First-principles data

Calculations on a film, in (10-11) orientation, of Ir3Sn4 (≈7-Å-thick layer) with DFT-PBEsol yield an a-axis lattice constant of 4.159 Å, a b of 18.95 Å, an average nearest-neighbor distance of 2.656 Å and a distance between the outermost atomic planes of 5.361 Å.